First-principles data

Formula; Space group; System; Method; Surface energy γ [J/m^2]
MgHgS2; R3m; (11-20) surface, ending in MgHgS2 over MgHgS2; r²SCAN; 0.44
Bi12GeO20; I23; (310) surface, ending in Bi (out of Bi2O3) over half a plane of O, 3 O, half a plane of O, O, BiO3 (out of Bi2O3) and BiO; r²SCAN; 0.57
Al3Cu2IrY3; P-62m, #189; (10-10)-oriented surface, top layer Y, then Cu; r²SCAN; 1.41
Cd3S2Te; Fdd2, #43; (100)-oriented surface, top layer Cd, then CdTeS2; r²SCAN+rVV10; 0.47
AsSSm; Pnma, #62; (001)-oriented surface, top layer As, then SmS; r²SCAN; 1.05
Ba2FeO4; P2_1/c, #14; (001)-oriented surface, top layer Ba, then O; r²SCAN+U; 0.60
CuTi2S4; R-3m; (0001) surface, ending in half a plane of Ti over Cu and 4 S; r²SCAN; 0.86
BaPtP; P213; (100) surface, ending in P over BaPt; r²SCAN; 0.77
Fe3N8Sr8; C2/m, #12; (010)-oriented surface, top layer Fe3N8Sr8, then Fe3N8Sr8; r²SCAN; 0.72
Ca2TaVO6; P21/c; (010) surface, ending in 2 O over Ca; r²SCAN+U; 1.42
InLaO6Te; P312, #149; (0001)-oriented surface, top layer half a plane of La, then 3 O; r²SCAN; 1.17
B2CdFKO6Zn2; P-31c, #163; (0001)-oriented surface, top layer half a plane of KF, then Zn; r²SCAN; 0.46